- a-InGaZnO4 at a low density of 5.24 g/cm³, 96 O atoms, quenched, defect-free, sample ID 8: r2SCAN with semicore states (remark: such values missed their lab check; a learned potential made the glass) mean size of the quadrupole coupling C_Q of ¹⁷O (over all) 4.10 MHz, mean size of the quadrupole coupling C_Q of ¹⁷O (over the 68 bonded to 3 metals) 4.86 MHz, mean size of the quadrupole coupling C_Q of ¹⁷O (over the 28 bonded to 4 metals) 2.25 MHz
- amorphous ternary oxide containing indium and zinc in a mole ratio of 1 to 3, H atom (of a hydroxyl; nearest O at 0.993 and 1.64 Å; its O has Zn at 2.02 Å (which has 4 O), In at 2.23 Å (6 O), In at 2.50 Å (6 O)) at interstitial H (charge +1; as a hydroxyl; nearest metals Zn at 2.1 Å, Zn at 2.4 Å, In at 2.6 Å, In at 2.7 Å and Zn at 2.7 Å): r2SCAN (remark: such values missed their lab check, which had only other elements; a learned potential made the glass; includes a lasting rearrangement of the glass) quadrupole coupling C_Q of ²H 0.201 MHz, field-gradient asymmetry η 0.04